{"compound": "H-passivated Si(111) (initially one H per top-layer Si) with HCl added at a coverage of 3.5 nm⁻²", "system": "recoil ejection of SiH3 from the surface, entire SiH3 fragment knocked perpendicularly away from the surface, initially held by 1 Si–Si bond with its Si atom 0.89 Å lower than the highest atom, lateral cell area 1.15 nm², 0 K", "method": "DFT (r2SCAN)", "remark": "Bader's method divides the host's own bonds unreliably", "Bader charge of the kicked Si (before the kick) [e]": 1.97, "mean Bader charge of the Si bonded to it (before the kick) [e]": 0.51}